rev-vdW-DF2 gives the band of the O-H stretch of weakly hydrogen-bonded OH bonded to B (one mode per cell) at the reacting site before the step B-O-H* + Hf(NMe2)4 → B-O-Hf(NMe2)3* + HNMe2 (earlier: BCl3 binds at O-H and loses Cl as HCl, then H2O replaces the grafted group's Cl with OH, releasing HCl (twice)) on α-cristobalite SiO2(101) surface with 4.9 single silanol groups per nm² (A_cell = 1.6 nm²) (remark: such values missed their lab check in r2SCAN+rVV10) a harmonic frequency of 3599 cm⁻¹.